Calculated properties

When a (100)-oriented surface of La$_3$B$_2$N$_4$ (space group Immm) (3.6 Å slab) is calculated with r2SCAN, the calculated energy band gap is 0.00 eV.